| formula | case | method | remark | result |
|---|---|---|---|---|
| shorted FeCAP made of (111)-oriented Pca21 Hf<sub>0.5</sub>Zr<sub>0.5</sub>O<sub>2</sub> and Ru(0001) electrodes | 6 cation planes thick, ordered alloy, hcp Ru strained to fit the film, abrupt single-domain model, polarization counted from cubic fluorite, with Ta in place of all the outermost cations and 1/2 O added for each outermost cation at its top interface, at the top electrode | RPBE on r2SCAN+rVV10 geometries | the same calculation in r2SCAN+rVV10 missed its lab check; includes any change in the interface's bonding | electron barrier change ΔΦ<sub>n</sub> upon polarization switching (away from the electrode minus toward it) -0.08 eV |
| polar orthorhombic ZrO<sub>2</sub>(111) thin film (space group Pca2_1) with vanadium-terminated VN(111) top and bottom electrodes shorted together | film thickness 6 cation planes, misfit strain taken up by rock-salt VN, sharp interfaces, no domain walls, P measured from cubic fluorite | PBEsol with a finer k-mesh on r2SCAN+rVV10 geometries | the same calculation in r2SCAN+rVV10 missed its lab check; the electrode is strained by up to 6.5%; an electrode reconstructed; includes any change in the interface's bonding | electron barrier change ΔΦ<sub>n</sub> upon polarization switching (away from the electrode minus toward it) -0.27 eV |
| polar Pca2_1 HfO<sub>2</sub>(001) slab between the N faces of two VN(111) electrodes shorted together | film thickness 8 cation planes, misfit strain taken up by rock-salt VN, sharp interfaces, no domain walls, P measured from cubic fluorite | RPBE on r2SCAN+rVV10 geometries | the same calculation in r2SCAN+rVV10 missed its lab check; an electrode reconstructed; includes any change in the interface's bonding | electron barrier change ΔΦ<sub>n</sub> upon polarization switching (away from the electrode minus toward it) -1.47 eV |
| wurtzite-phase Al<sub>0.67</sub>Sc<sub>0.33</sub>N(0001) layer between two molybdenum (110) contacts held at the same potential | 6 cation layers thick, ordered alloy with zigzag minority-cation chains, bcc Mo strained to match the film, abrupt interfaces, single domain | LDA on r2SCAN+rVV10 geometries | the same calculation in r2SCAN+rVV10 missed its lab check; the film is so thin that its interfaces distort its middle; includes any change in the interface's bonding | electron barrier change ΔΦ<sub>n</sub> upon polarization switching (away from the electrode minus toward it) -0.45 eV |
| shorted parallel-plate capacitor made of (0001)-oriented WZ Zn<sub>0.67</sub>Mg<sub>0.33</sub>O and (111)-oriented, titanium-terminated TiN electrodes | 8-cation-layer film, minority cations ordered in zigzag chains, rocksalt TiN electrodes strained to the film lattice, monodomain | PBEsol on r2SCAN+rVV10 geometries | the same calculation in r2SCAN+rVV10 missed its lab check; the electrode is strained by up to 6.1%; an interface reacted; carriers spilled into the film in r2SCAN+rVV10, so barriers and fields reflect a pinned band edge, not the interface; includes any change in the interface's bonding | electron barrier change ΔΦ<sub>n</sub> upon polarization switching (away from the electrode minus toward it) -1.24 eV |
| a shorted capacitor of polar (Pca21) ZrO2 (001) between Si-ended CoSi2(001) electrodes | 8 cation planes thick, fluorite-type CoSi2 strained to fit the film, abrupt single-domain model, polarization counted from cubic fluorite | PBEsol on r2SCAN+rVV10 geometries | the same calculation in r2SCAN+rVV10 missed its lab check; includes any change in the interface's bonding | electron barrier change ΔΦ<sub>n</sub> upon polarization switching (away from the electrode minus toward it) 0.01 eV |
| short-circuited SrMoO<sub>3</sub>(001)/wurtzite Al<sub>0.67</sub>Sc<sub>0.33</sub>N(0001)/SrMoO<sub>3</sub>(001) capacitor with SrO-terminated electrodes | 8 cation planes thick, ordered alloy with zigzag chains of the rarer cation, cubic perovskite SrMoO3 strained to fit the film, abrupt single-domain model | r2SCAN+rVV10 | this method missed its lab check; an electrode reconstructed; sensitive to spin; carriers spilled into the film in r2SCAN+rVV10, so barriers and fields reflect a pinned band edge, not the interface; includes any change in the interface's bonding | electron barrier change ΔΦ<sub>n</sub> upon polarization switching (away from the electrode minus toward it) 2.76 eV; change in electron Schottky barrier height on polarization reversal, scaled to a thick film (P away from minus toward the electrode) 4.75 eV; effective screening length of the electrodes 0.198 Å |
| shorted parallel-plate capacitor made of (0001)-oriented WZ GaN and (111)-oriented, titanium-terminated TiN electrodes | monodomain ferroelectric 8 cation layers thick, rocksalt-structured TiN strained to be commensurate with it, sharp interfaces | PBEsol with a finer k-mesh on r2SCAN+rVV10 geometries | the same calculation in r2SCAN+rVV10 missed its lab check; the electrode is strained by up to 6.6%; carriers spilled into the film in r2SCAN+rVV10, so barriers and fields reflect a pinned band edge, not the interface; includes any change in the interface's bonding | electron barrier change ΔΦ<sub>n</sub> upon polarization switching (away from the electrode minus toward it) -0.59 eV |
| tetragonal PbTiO<sub>3</sub>(001) film (space group P4mm) between two short-circuited MoO<sub>2</sub>-terminated SrMoO<sub>3</sub>(001) electrodes | 17 cation layers, PbO-terminated, cubic perovskite SrMoO<sub>3</sub> strained to match the film, abrupt interfaces, single domain | PBEsol on r2SCAN+rVV10 geometries | the same calculation in r2SCAN+rVV10 missed its lab check; sensitive to the k-mesh; carriers spilled into the film in r2SCAN+rVV10, so barriers and fields reflect a pinned band edge, not the interface; includes any change in the interface's bonding | electron barrier change ΔΦ<sub>n</sub> upon polarization switching (away from the electrode minus toward it) 0.84 eV |
| short-circuited SrRuO<sub>3</sub>(001)/wurtzite AlN(0001)/SrRuO<sub>3</sub>(001) capacitor with RuO<sub>2</sub>-terminated electrodes | 8 cation planes thick, cubic perovskite SrRuO3 strained to fit the film, single domain | PBEsol on r2SCAN+rVV10 geometries | the same calculation in r2SCAN+rVV10 missed its lab check; an electrode reconstructed; an interface reacted; sensitive to spin; includes any change in the interface's bonding | electron barrier change ΔΦ<sub>n</sub> upon polarization switching (away from the electrode minus toward it) 0.75 eV |
| short-circuited WSi<sub>2</sub>(110)/wurtzite AlN(0001)/WSi<sub>2</sub>(110) capacitor | 8 cation planes thick, tetragonal WSi2 strained to fit the film, abrupt single-domain model | LDA on r2SCAN+rVV10 geometries | the same calculation in r2SCAN+rVV10 missed its lab check; an electrode reconstructed; includes any change in the interface's bonding | electron barrier change ΔΦ<sub>n</sub> upon polarization switching (away from the electrode minus toward it) -0.29 eV |
| wurtzite-phase Al<sub>0.67</sub>Sc<sub>0.33</sub>N(0001) layer between two platinum (111) contacts held at the same potential | 8 cation planes thick, ordered alloy with zigzag chains of the rarer cation, fcc Pt strained to fit the film, abrupt single-domain model, with 1/3 N removed for each outermost cation at its top interface, at the bottom electrode | TASK on r2SCAN+rVV10 geometries | the same calculation in r2SCAN+rVV10 missed its lab check; includes any change in the interface's bonding | electron barrier change ΔΦ<sub>n</sub> upon polarization switching (away from the electrode minus toward it) -0.61 eV |
| shorted FeCAP made of (001)-oriented Pca21 Hf<sub>0.5</sub>Zr<sub>0.5</sub>O<sub>2</sub> and W(110) electrodes | 8 cation planes thick, ordered alloy, bcc W strained to fit the film, abrupt single-domain model, polarization counted from cubic fluorite, with W in place of all the outermost cations and 1 O added for each outermost cation at its top interface, at the top electrode | r2SCAN+rVV10 | this method missed its lab check; includes any change in the interface's bonding | electron barrier change ΔΦ<sub>n</sub> upon polarization switching (away from the electrode minus toward it) 0.89 eV; change in electron Schottky barrier height on polarization reversal, scaled to a thick film (P away from minus toward the electrode) 0.94 eV; effective screening length of the electrodes 0.076 Å |
| shorted FeCAP made of (001)-oriented Pca21 Hf<sub>0.5</sub>Zr<sub>0.5</sub>O<sub>2</sub> and Au(111) electrodes | 8 cation layers thick, ordered alloy, fcc Au strained to match the film, abrupt interfaces, single domain, polarization relative to cubic fluorite | r2SCAN+rVV10 | this method missed its lab check; an electrode reconstructed; includes any change in the interface's bonding | electron barrier change ΔΦ<sub>n</sub> upon polarization switching (away from the electrode minus toward it) 0.02 eV; change in electron Schottky barrier height on polarization reversal, scaled to a thick film (P away from minus toward the electrode) 0.02 eV; effective screening length of the electrodes 0.001 Å |
| shorted FeCAP made of (111)-oriented Pca21 HfO<sub>2</sub> and Ru(0001) electrodes | hcp ruthenium constrained to the film's in-plane cell, film 6 cationic layers thick, one domain, sharp interfaces, polarization defined against the cubic fluorite parent | PBEsol on r2SCAN+rVV10 geometries | the same calculation in r2SCAN+rVV10 missed its lab check; includes any change in the interface's bonding | electron barrier change ΔΦ<sub>n</sub> upon polarization switching (away from the electrode minus toward it) -0.18 eV |
| a shorted capacitor of tetragonal (P4mm) KNbO3 (001) between SrO-ended SrRuO3(001) electrodes | 17 cation planes thick, ending in NbO2, cubic perovskite SrRuO3 strained to fit the film, abrupt single-domain model | TASK on r2SCAN+rVV10 geometries | the same calculation in r2SCAN+rVV10 missed its lab check; carriers spilled into the film in r2SCAN+rVV10, so barriers and fields reflect a pinned band edge, not the interface; includes any change in the interface's bonding | electron barrier change ΔΦ<sub>n</sub> upon polarization switching (away from the electrode minus toward it) 0.75 eV |